Computed values

A Ga atom (bonded to 4 O; 3.71 Å from the defect) at an O vacancy holding one H (charge +1; as H on metal; the missing O was bonded to 3 In and 1 Ga; nearest metals Ga at 1.9 Å, In at 2.2 Å, In at 2.4 Å, In at 2.6 Å and Ga at 3.6 Å) in glassy InGaZnO4 was studied in r2SCAN (remark: such values missed their lab check; a learned potential made the glass), where its ⁷¹Ga C_Q equals 16.2 MHz and its electric-field-gradient (EFG) asymmetry η equals 0.71.
Within HSE06 on r2SCAN geometries, a Ga atom (bonded to 5 O; 2.93 Å from the defect) at an O vacancy holding one H (charge +1; as H on metal; the missing O was bonded to 3 Ga and 1 Zn; nearest metals Ga at 1.8 Å, Ga at 2.2 Å, Ga at 2.3 Å, Zn at 2.3 Å and Ga at 2.9 Å) in amorphous In-Ga-Zn oxide (In:Ga:Zn = 1:3:2) (remark: such values missed their lab check; a learned potential made the glass) is found to have a ⁷¹Ga C_Q of -22.5 MHz.
A Ga atom (bonded to 6 O; to 5 O without the defect; 1.68 Å from the defect) at an O vacancy (charge +2; the missing O was bonded to 3 Ga; nearest metals Ga at 1.7 Å, Ga at 2.0 Å, Ga at 2.0 Å, Ga at 3.0 Å and Ga at 3.5 Å) in glassy Ga2O3 was studied in HSE06 on r2SCAN geometries (remark: such values missed their lab check; a learned potential made the glass; includes a lasting rearrangement of the glass), where its ⁷¹Ga C_Q equals -26.7 MHz.
A Ga atom (bonded to 4 O at 1.81 to 1.88 Å) in amorphous In-Ga-Zn oxide (In:Ga:Zn = 2:2:1) (defect-free, quenched sample 5) was studied in r2SCAN with semicore states (remark: such values missed their lab check; a learned potential made the glass), where its ⁷¹Ga C_Q equals -18.0 MHz.
A Ga atom (bonded to 4 O; 2.78 Å from the defect) at interstitial H (charge -1; as a hydroxyl; nearest metals Ga at 2.4 Å, Zn at 2.6 Å, In at 2.7 Å, Ga at 2.8 Å and In at 2.9 Å) in amorphous In-Ga-Zn oxide (In:Ga:Zn = 3:2:1) was studied in HSE06 on r2SCAN geometries (remark: such values missed their lab check; a learned potential made the glass; it may ionize in a larger cell; metals trap two of the electrons, and in HSE06 such forms are almost never as stable as charge +1), where its ⁷¹Ga C_Q equals -17.7 MHz.
A Ga atom (bonded to 4 O; 3.02 Å from the defect) at interstitial H (charge +1; as a hydroxyl; nearest metals In at 2.4 Å, Ga at 2.5 Å, In at 2.6 Å, Ga at 3.0 Å and Ga at 3.4 Å) in amorphous oxide of In and Ga in the atomic ratio 1:5 was studied in r2SCAN (remark: such values missed their lab check; a learned potential made the glass), where its ⁷¹Ga C_Q equals 23.0 MHz and its electric-field-gradient (EFG) asymmetry η equals 0.57.
Within r2SCAN, a Ga atom (bonded to 5 O; 3.74 Å from the defect) at interstitial H (charge +1; as a hydroxyl; nearest metals Zn at 2.5 Å, Zn at 2.5 Å, Zn at 2.5 Å, Ga at 3.2 Å and Ga at 3.2 Å) in amorphous InGaZnO_x (In/Ga/Zn molar ratio 1/2/1) (remark: such values missed their lab check; a learned potential made the glass) is found to have a ⁷¹Ga C_Q of 9.8 MHz and an electric-field-gradient (EFG) asymmetry η of 0.81.
A Ga atom (neighbours O at 1.77, 1.83, 1.86 and 2.06 Å; nearest metal Ga at 2.74 Å; 3.21 Å from the defect) at an O vacancy (charge +2; the missing O was bonded to 2 Ga and 1 Zn; nearest metals Zn at 1.9 Å, Ga at 2.2 Å, Zn at 2.5 Å, Zn at 2.6 Å and Ga at 2.9 Å) in amorphous In-Ga-Zn oxide (In:Ga:Zn = 1:1:2) was studied in r2SCAN (remark: such values missed their lab check; a learned potential made the glass; includes a lasting rearrangement of the glass), where its ⁷¹Ga C_Q equals 36.7 MHz and its electric-field-gradient (EFG) asymmetry η equals 0.73.
A Ga atom (neighbours O at 1.84, 1.84 and 1.87 Å; H at 1.55 Å; nearest metal Ga at 3.11 Å; 1.55 Å from the defect) at interstitial H (charge -1; as H on metal; nearest metals Ga at 1.5 Å, In at 1.9 Å, In at 3.1 Å, Ga at 3.2 Å and Ga at 3.2 Å) in amorphous oxide of In and Ga in the atomic ratio 1:1 was studied in HSE06 on r2SCAN geometries (remark: such values missed their lab check; a learned potential made the glass; usually not the lowest form at this charge), where its ⁷¹Ga C_Q equals -12.8 MHz and its electric-field-gradient (EFG) asymmetry η equals 0.88.
A Ga atom (bonded to 4 O; 2.54 Å from the defect) at an O vacancy (charge +2; the missing O was bonded to 1 In and 2 Ga; nearest metals Ga at 2.1 Å, Ga at 2.3 Å, Ga at 2.5 Å, In at 2.9 Å and Ga at 2.9 Å) in amorphous In-Ga-Zn oxide (In:Ga:Zn = 1:4:1) was studied in HSE06 on r2SCAN geometries (remark: such values missed their lab check; a learned potential made the glass; the sign means little, as η is near 1), where its ⁷¹Ga C_Q equals -7.2 MHz.
A Ga atom (bonded to 5 O at 1.87 to 2.17 Å) in amorphous InGaZnO_x (In/Ga/Zn molar ratio 2/3/1) (defect-free quenched configuration #2) was studied in r2SCAN (remark: such values missed their lab check; a learned potential made the glass), where its ⁷¹Ga C_Q equals 19.0 MHz and its electric-field-gradient (EFG) asymmetry η equals 0.31.